{"compound": "TiCo", "space_group": "Pm-3m", "method": "RPBE", "remark": "doubtful", "magnetic moment [μB/atom]": 0.44}
{"compound": "In3P2As", "space_group": "I-4m2", "method": "GFN1-xTB (tight binding)", "bulk modulus [GPa]": 62}
{"compound": "NiAu", "space_group": "P-6m2", "method": "DFT-PBEsol", "volume [Å³/atom]": 14.0}
{"compound": "CoNiSi4", "space_group": "P4/mmm, No. 123", "system": "under biaxial strain of +1.5% in the (001) plane", "method": "DFT (LDA)", "density of states within about 0.2 eV of the Fermi level [states/eV per atom]": 0.198, "energy relative to the unstrained cell [meV/atom]": 3.980, "mean in-plane stress, positive in tension [GPa]": 3.518}